- GeMoSi (P4/nmm): r2SCAN Drude plasma energy ħΩ_p 2.47 eV, root-mean-square Fermi velocity 5.55 ×10⁵ m/s, resistivity–mean free path product (ρλ) 46.4 ×10⁻¹⁶ Ω m², minimum plasma frequency 2.31 eV, maximum plasma energy ħω_p 2.76 eV, electrical resistivity times electron mean free path (ρ·λ) for transport along the best axis 44.5 ×10⁻¹⁶ Ω m²
- AuPd$_2$Pt$_9$ (P4/mmm): r2SCAN Drude plasma energy ħΩ_p 6.23 eV, root-mean-square Fermi velocity 3.86 ×10⁵ m/s, resistivity–mean free path product (ρλ) 5.99 ×10⁻¹⁶ Ω m², minimum plasma frequency 6.08 eV, maximum plasma energy ħω_p 6.30 eV, electrical resistivity times electron mean free path (ρ·λ) for transport along the best axis 5.78 ×10⁻¹⁶ Ω m²
- Sc2Hf5Zr5 (C2/m): r2SCAN Drude plasma energy ħΩ_p 3.62 eV, root-mean-square Fermi velocity 2.84 ×10⁵ m/s, resistivity–mean free path product (ρλ) 11.9 ×10⁻¹⁶ Ω m², minimum plasma frequency 3.33 eV, maximum plasma energy ħω_p 4.02 eV, electrical resistivity times electron mean free path (ρ·λ) for transport along the best axis 10.5 ×10⁻¹⁶ Ω m²
- Al$_{20}$PrV$_2$ (Fd-3m): r2SCAN Drude plasma energy ħΩ_p 2.74 eV, root-mean-square Fermi velocity 3.84 ×10⁵ m/s, resistivity–mean free path product (ρλ) 27.5 ×10⁻¹⁶ Ω m²
- Al$_3$CrHf$_2$ (R-3m): r2SCAN Drude plasma energy ħΩ_p 2.28 eV, root-mean-square Fermi velocity 2.39 ×10⁵ m/s, resistivity–mean free path product (ρλ) 24.2 ×10⁻¹⁶ Ω m², minimum plasma frequency 2.10 eV, maximum plasma energy ħω_p 2.62 eV, electrical resistivity times electron mean free path (ρ·λ) for transport along the best axis 19.8 ×10⁻¹⁶ Ω m²
- Mg$_{12}$Sc$_3$Zr (P4/mmm): r2SCAN Drude plasma energy ħΩ_p 3.76 eV, root-mean-square Fermi velocity 4.44 ×10⁵ m/s, resistivity–mean free path product (ρλ) 17.2 ×10⁻¹⁶ Ω m², minimum plasma frequency 3.37 eV, maximum plasma energy ħω_p 4.43 eV, electrical resistivity times electron mean free path (ρ·λ) for transport along the best axis 14.0 ×10⁻¹⁶ Ω m²
- InYZr$_2$ (Cmcm): r2SCAN Drude plasma energy ħΩ_p 2.77 eV, root-mean-square Fermi velocity 3.26 ×10⁵ m/s, resistivity–mean free path product (ρλ) 22.6 ×10⁻¹⁶ Ω m², minimum plasma frequency 1.51 eV, maximum plasma energy ħω_p 3.58 eV, electrical resistivity times electron mean free path (ρ·λ) for transport along the best axis 14.3 ×10⁻¹⁶ Ω m²
- Zr6PdAs2 (P-62m): r2SCAN Drude plasma energy ħΩ_p 3.26 eV, root-mean-square Fermi velocity 3.36 ×10⁵ m/s, resistivity–mean free path product (ρλ) 16.1 ×10⁻¹⁶ Ω m², minimum plasma frequency 2.35 eV, maximum plasma energy ħω_p 4.57 eV, electrical resistivity times electron mean free path (ρ·λ) for transport along the best axis 8.38 ×10⁻¹⁶ Ω m²
- Zr2Ir12Si7 (P-3): r2SCAN Drude plasma energy ħΩ_p 1.26 eV, root-mean-square Fermi velocity 2.46 ×10⁵ m/s, resistivity–mean free path product (ρλ) 84.1 ×10⁻¹⁶ Ω m², minimum plasma frequency 1.04 eV, maximum plasma energy ħω_p 1.60 eV, electrical resistivity times electron mean free path (ρ·λ) for transport along the best axis 53.8 ×10⁻¹⁶ Ω m²
- AsSiV (P4/nmm): r2SCAN Drude plasma energy ħΩ_p 1.91 eV, root-mean-square Fermi velocity 3.55 ×10⁵ m/s, resistivity–mean free path product (ρλ) 50.7 ×10⁻¹⁶ Ω m², minimum plasma frequency 1.72 eV, maximum plasma energy ħω_p 2.00 eV, electrical resistivity times electron mean free path (ρ·λ) for transport along the best axis 45.5 ×10⁻¹⁶ Ω m²
- AuRuV (P4/nmm): r2SCAN Drude plasma energy ħΩ_p 4.71 eV, root-mean-square Fermi velocity 5.11 ×10⁵ m/s, resistivity–mean free path product (ρλ) 12.0 ×10⁻¹⁶ Ω m², minimum plasma frequency 3.15 eV, maximum plasma energy ħω_p 5.32 eV, electrical resistivity times electron mean free path (ρ·λ) for transport along the best axis 9.60 ×10⁻¹⁶ Ω m²
- Au$_3$LaNi$_2$ (P6/mmm): r2SCAN Drude plasma energy ħΩ_p 3.28 eV, root-mean-square Fermi velocity 5.07 ×10⁵ m/s, resistivity–mean free path product (ρλ) 25.3 ×10⁻¹⁶ Ω m², minimum plasma frequency 3.18 eV, maximum plasma energy ħω_p 3.45 eV, electrical resistivity times electron mean free path (ρ·λ) for transport along the best axis 22.6 ×10⁻¹⁶ Ω m²
- Mo$_{15}$S$_{19}$ (P6$_3$/m): r2SCAN Drude plasma energy ħΩ_p 0.89 eV, root-mean-square Fermi velocity 1.11 ×10⁵ m/s, resistivity–mean free path product (ρλ) 82.9 ×10⁻¹⁶ Ω m², minimum plasma frequency 0.47 eV, maximum plasma energy ħω_p 1.04 eV, electrical resistivity times electron mean free path (ρ·λ) for transport along the best axis 64.4 ×10⁻¹⁶ Ω m²
- GeSn$_3$ (P-4m2): r2SCAN Drude plasma energy ħΩ_p 0.86 eV, root-mean-square Fermi velocity 4.47 ×10⁵ m/s, resistivity–mean free path product (ρλ) 331 ×10⁻¹⁶ Ω m², minimum plasma frequency 0.83 eV, maximum plasma energy ħω_p 0.88 eV, electrical resistivity times electron mean free path (ρ·λ) for transport along the best axis 326 ×10⁻¹⁶ Ω m²
- Ca3SiN (Pm-3m): r2SCAN Drude plasma energy ħΩ_p 2.89 eV, root-mean-square Fermi velocity 3.47 ×10⁵ m/s, resistivity–mean free path product (ρλ) 22.2 ×10⁻¹⁶ Ω m², current spin polarisation P -33 %
- La$_2$P$_4$Pd$_3$Zn (P-4m2): r2SCAN Drude plasma energy ħΩ_p 3.01 eV, root-mean-square Fermi velocity 4.13 ×10⁵ m/s, resistivity–mean free path product (ρλ) 24.3 ×10⁻¹⁶ Ω m², minimum plasma frequency 2.33 eV, maximum plasma energy ħω_p 3.30 eV, electrical resistivity times electron mean free path (ρ·λ) for transport along the best axis 21.1 ×10⁻¹⁶ Ω m²
- IrSr (P6$_3$/mmc): r2SCAN Drude plasma energy ħΩ_p 5.38 eV, root-mean-square Fermi velocity 10.7 ×10⁵ m/s, resistivity–mean free path product (ρλ) 19.1 ×10⁻¹⁶ Ω m², minimum plasma frequency 1.61 eV, maximum plasma energy ħω_p 9.03 eV, electrical resistivity times electron mean free path (ρ·λ) for transport along the best axis 7.05 ×10⁻¹⁶ Ω m²
- EuO$_6$Ta$_2$ (P4/mmm): r2SCAN Drude plasma energy ħΩ_p 1.15 eV, root-mean-square Fermi velocity 1.54 ×10⁵ m/s, resistivity–mean free path product (ρλ) 133 ×10⁻¹⁶ Ω m², minimum plasma frequency 0.20 eV, maximum plasma energy ħω_p 1.40 eV, electrical resistivity times electron mean free path (ρ·λ) for transport along the best axis 103 ×10⁻¹⁶ Ω m²
- Ga$_2$La$_3$Pd$_4$ (C2/m): r2SCAN Drude plasma energy ħΩ_p 3.18 eV, root-mean-square Fermi velocity 3.41 ×10⁵ m/s, resistivity–mean free path product (ρλ) 18.4 ×10⁻¹⁶ Ω m², minimum plasma frequency 2.49 eV, maximum plasma energy ħω_p 3.64 eV, electrical resistivity times electron mean free path (ρ·λ) for transport along the best axis 14.5 ×10⁻¹⁶ Ω m²
- GeTe3 (Pmm2): r2SCAN+rVV10 Drude plasma energy ħΩ_p 7.68 eV, root-mean-square Fermi velocity 14.3 ×10⁵ m/s, resistivity–mean free path product (ρλ) 12.4 ×10⁻¹⁶ Ω m², minimum plasma frequency 7.04 eV, maximum plasma energy ħω_p 8.11 eV, electrical resistivity times electron mean free path (ρ·λ) for transport along the best axis 11.5 ×10⁻¹⁶ Ω m²
- Y6P5Br (C2/m): r2SCAN Drude plasma energy ħΩ_p 3.85 eV, root-mean-square Fermi velocity 6.96 ×10⁵ m/s, resistivity–mean free path product (ρλ) 23.8 ×10⁻¹⁶ Ω m², minimum plasma frequency 3.64 eV, maximum plasma energy ħω_p 4.03 eV, electrical resistivity times electron mean free path (ρ·λ) for transport along the best axis 21.5 ×10⁻¹⁶ Ω m²
- CrTiV (Amm2): r2SCAN Drude plasma energy ħΩ_p 1.92 eV, root-mean-square Fermi velocity 1.25 ×10⁵ m/s, resistivity–mean free path product (ρλ) 19.1 ×10⁻¹⁶ Ω m², minimum plasma frequency 1.54 eV, maximum plasma energy ħω_p 2.20 eV, electrical resistivity times electron mean free path (ρ·λ) for transport along the best axis 15.5 ×10⁻¹⁶ Ω m²
- Bi$_3$CmRu$_4$O$_{14}$ (R-3m): r2SCAN Drude plasma energy ħΩ_p 1.58 eV, root-mean-square Fermi velocity 2.19 ×10⁵ m/s, resistivity–mean free path product (ρλ) 45.9 ×10⁻¹⁶ Ω m², minimum plasma frequency 1.53 eV, maximum plasma energy ħω_p 1.69 eV, electrical resistivity times electron mean free path (ρ·λ) for transport along the best axis 41.0 ×10⁻¹⁶ Ω m²
- Au$_3$BaSr$_3$ (Cmcm): r2SCAN Drude plasma energy ħΩ_p 2.23 eV, root-mean-square Fermi velocity 3.09 ×10⁵ m/s, resistivity–mean free path product (ρλ) 33.2 ×10⁻¹⁶ Ω m², minimum plasma frequency 1.87 eV, maximum plasma energy ħω_p 2.74 eV, electrical resistivity times electron mean free path (ρ·λ) for transport along the best axis 21.8 ×10⁻¹⁶ Ω m²
- A15 Fe (Pm-3n): r2SCAN Drude plasma energy ħΩ_p 5.57 eV, root-mean-square Fermi velocity 4.16 ×10⁵ m/s, resistivity–mean free path product (ρλ) 9.02 ×10⁻¹⁶ Ω m², current spin polarisation P 56 % [experiment: Fe (Im-3m): plasma energy 4.1 eV]
- BiNiSb (Pmn2$_1$): r2SCAN Drude plasma energy ħΩ_p 5.06 eV, root-mean-square Fermi velocity 6.90 ×10⁵ m/s, resistivity–mean free path product (ρλ) 14.1 ×10⁻¹⁶ Ω m², minimum plasma frequency 4.60 eV, maximum plasma energy ħω_p 5.57 eV, electrical resistivity times electron mean free path (ρ·λ) for transport along the best axis 11.8 ×10⁻¹⁶ Ω m²
- Ba$_3$Ga$_4$Mg$_4$ (Immm): r2SCAN Drude plasma energy ħΩ_p 2.36 eV, root-mean-square Fermi velocity 2.96 ×10⁵ m/s, resistivity–mean free path product (ρλ) 29.2 ×10⁻¹⁶ Ω m², minimum plasma frequency 1.82 eV, maximum plasma energy ħω_p 2.98 eV, electrical resistivity times electron mean free path (ρ·λ) for transport along the best axis 19.4 ×10⁻¹⁶ Ω m²
- Y4Co2Zn3 (P2/m): r2SCAN Drude plasma energy ħΩ_p 3.06 eV, root-mean-square Fermi velocity 3.57 ×10⁵ m/s, resistivity–mean free path product (ρλ) 20.9 ×10⁻¹⁶ Ω m², minimum plasma frequency 2.57 eV, maximum plasma energy ħω_p 3.54 eV, electrical resistivity times electron mean free path (ρ·λ) for transport along the best axis 16.6 ×10⁻¹⁶ Ω m²
- AgAsEu (P6$_3$/mmc): r2SCAN Drude plasma energy ħΩ_p 1.18 eV, root-mean-square Fermi velocity 3.71 ×10⁵ m/s, resistivity–mean free path product (ρλ) 143 ×10⁻¹⁶ Ω m², minimum plasma frequency 0.66 eV, maximum plasma energy ħω_p 1.37 eV, electrical resistivity times electron mean free path (ρ·λ) for transport along the best axis 113 ×10⁻¹⁶ Ω m²
- Ba$_2$GaMg$_3$Sn$_4$ (P-4m2): r2SCAN Drude plasma energy ħΩ_p 3.83 eV, root-mean-square Fermi velocity 8.13 ×10⁵ m/s, resistivity–mean free path product (ρλ) 33.1 ×10⁻¹⁶ Ω m², minimum plasma frequency 0.50 eV, maximum plasma energy ħω_p 4.68 eV, electrical resistivity times electron mean free path (ρ·λ) for transport along the best axis 22.4 ×10⁻¹⁶ Ω m²
- AuBa$_2$In$_3$Pd$_4$ (P-4m2): r2SCAN Drude plasma energy ħΩ_p 4.03 eV, root-mean-square Fermi velocity 5.70 ×10⁵ m/s, resistivity–mean free path product (ρλ) 18.6 ×10⁻¹⁶ Ω m², minimum plasma frequency 2.96 eV, maximum plasma energy ħω_p 4.47 eV, electrical resistivity times electron mean free path (ρ·λ) for transport along the best axis 15.5 ×10⁻¹⁶ Ω m²
- Sn (P6$_3$/mmc): r2SCAN Drude plasma energy ħΩ_p 9.93 eV, root-mean-square Fermi velocity 14.1 ×10⁵ m/s, resistivity–mean free path product (ρλ) 7.27 ×10⁻¹⁶ Ω m², minimum plasma frequency 9.87 eV, maximum plasma energy ħω_p 10.06 eV, electrical resistivity times electron mean free path (ρ·λ) for transport along the best axis 7.26 ×10⁻¹⁶ Ω m²